First-principles data

We ran r²SCAN on Co2Fe9Mn [#123] and found that its N(E) within ~0.4 eV of EF is 0.612 states/eV per atom, its spin polarization near the Fermi level is -54.55 % and its maximum spin magnetic moment on a single atom is 3.444 Bohr magnetons.
We ran r2SCAN+D3(BJ)-ATM on a neutral tantalum vacancy (V_Ta) (next to 3 C and 3 N) in WTa4C2N3 [#8] (periodic cell with 30 atoms) and found that its N(E) within ~0.4 eV of EF is 0.280 states/eV per atom.
When a neutral Se vacancy (site 5 of 8) in ZrSn4S2Se8 [P3m1] (45-atom cell) is calculated with HSEsol+SOC, the computed largest spacing between adjacent energy levels near the Fermi level is 0.796 eV and the computed energy separation between the highest filled and lowest empty states is 0.796 eV.
When SnLiBr3(010) [#11] (t_film = 4.3 Å) is calculated with MS-PBEl (remark: doubtful: it includes the strain energy of another functional's geometry), the E_surf is 0.04 J/m².
We ran v2-sregTM on neutral germanium on the platinum site (Ge_Pt) in Pd3Pt3GeSi2 [#143] (periodic cell with 27 atoms) and found that its N(E) within ~0.4 eV of EF is 0.260 states/eV per atom.
When the (010) surface of BaCu2Te2 [Pnma] (4.4 Å film) is calculated with HSE06, the CBM depth below vacuum is 2.32 eV.
We ran LDA on Sn3Sc [#194] and found that its computed energy band gap is 0.00 eV.
We ran r²SCAN on ZnCdGe2O6(001) [#15] (t_film = 5.3 Å) and found that its CBM depth below vacuum is 5.76 eV.
We ran EV93 on a nanosheet of VHgO3 [#2] (N = 2 layers) and found that its ionization energy is 7.08 eV.
When PbMnTeO6(11-20) [#149] (t_film = 10.2 Å) is calculated with HSE06 (remark: not the ground state), the computed energy band gap is 2.61 eV.
When the (0001) surface of Sc3S2 [R-3c] (5.8 Å film) is calculated with r²SCAN, the E_surf is 1.25 J/m².
When AuCsSe3(010) [#15] (t_film = 13.1 Å) is calculated with HSE06, the ionization energy is 5.75 eV.
We ran rVV10 on a sheet of CdI2-type CaI2 [P-3m1] (1 layer) and found that its CBM depth below vacuum is 3.03 eV.
When the (010) surface of Cd3S2Te [Imm2] (12.8 Å film) is calculated with HSE06, the computed energy band gap is 1.74 eV.
When a neutral zinc vacancy (V_Zn) in Zn2TlCsSb2 [#164] (periodic cell with 24 atoms) is calculated with r²SCAN, the mean radial displacement of the defect's first coordination shell (positive outward) is -0.049 Å and the largest displacement of a host atom is 0.167 Å.
When a neutral arsenic vacancy (V_As) (site 5 of 5) in Ga2In4PAs5 [#25] (periodic cell with 24 atoms) is calculated with PBE0, the computed largest spacing between adjacent energy levels near the Fermi level is 0.405 eV and the computed energy separation between the highest filled and lowest empty states is 0.000 eV.
When Al9FeMg3Si5 [#157] is calculated with LDA, the N(E) within ~0.4 eV of EF is 0.257 states/eV per atom.
When As substituting for Cd in rock-salt CdS [Fm-3m] (1 in 27) is calculated with rev-vdW-DF2 (remark: doubtful: it includes the strain energy of another functional's geometry), the substitution energy E_sub is 0.86 eV.
When HgCu2GeSSe3(010) [#8] (t_film = 8.0 Å) is calculated with HSE06, the computed energy band gap is 1.93 eV.
We ran r2SCAN+SOC on a nanosheet of Sn3Se4 and found that its WF is 5.24 eV.
We ran MS0 on an aluminum-on-zinc substitution (Al_Zn) (site 2 of 2) in ZnCdMgSe3 [#156] (site fraction 1/6) (remark: doubtful: the moment doesn't fit the electron count, so bands are partly filled on this k-mesh) and found that its M_tot per cell is 0.552 Bohr magnetons and its maximum spin magnetic moment on a single atom is 0.045 Bohr magnetons.
We ran LDA on neutral platinum on the sulfur site (Pt_S) (next to 3 Nb) in Nb2PtS4Se2 [#12] (periodic cell with 27 atoms) and found that its N(E) within ~0.4 eV of EF is 0.197 states/eV per atom.
We ran PBEsol on Hf8Al3GaS2 [P1] (remark: doubtful: it relaxed to a cell whose proportions differ from the given one's by over 8%) and found that its ΔHf is -0.69 eV per atom.
When Mo3Ta4 [#166] is calculated with optB88-vdW, the N(E) within ~0.2 eV of EF is 0.705 states/eV per atom.